Computed values

compound  symmetry  system  method  remark  result
Sr₂MgTeO₆  #12  start: r²SCAN  G₀W₀@r2SCAN  -  smallest direct energy gap from single-shot GW with r²SCAN orbitals and eigenvalues 5.60 eV; difference between the direct and fundamental band gaps (G0W0 from r2SCAN) 0.00 eV
HfMoTc₂ intermetallic  #225  -  r2SCAN  -  modulus of elasticity in shear 116 GPa; modulus of elasticity in tension 300 GPa
thulium aluminum silicide (Tm₂AlSi₂)  #71  (121) face  the study of adsorption in the RPA (on RPBE's orbitals and structures)  -  ΔE_RPA(top − best non-top site) for CO 0.11 eV
rubidium indium oxide (RbInO)  #12  -  optB86b-vdW  -  ρ 4.86 g cm⁻³; energy above the convex hull of competing phases -4 meV/atom
Ca3Y2Si3O12  Ia-3d  -  r2SCAN  -  ΔHf -3.44 eV per atom
Ba₃Pt₄Bi₄ intermetallic  #71  -  r2SCAN  -  ρ 10.35 g cm⁻³; energy above the convex hull of competing phases 43 meV/atom; cohesive energy (E_coh) 4.21 eV per atom; electronic density of states at the Fermi level N(EF) 0.54 per eV per atom
SnGeO₄  #113  -  r2SCAN+rVV10  -  ρ 6.68 g cm⁻³; energy above the convex hull of competing phases 40 meV/atom; cohesive energy (E_coh) 5.04 eV per atom
Tb5Zn4Tl  P4/mmm  (110) surface  r2SCAN  on (110), N next to Tb, H to Tb and Zn  dissociation barrier of adsorbed NH₃ (r2SCAN) 0.94 eV; r2SCAN energy of NH₃ fragments coadsorbed on neighboring sites -1.88 eV; r²SCAN transition state energy for dissociative chemisorption of NH₃ -0.126 eV